hexagonal Al5C3N (P6_3/mmc)
functional: hybrid DFT (HSE06)
total magnetic moment per atom: 0.00 μB/atom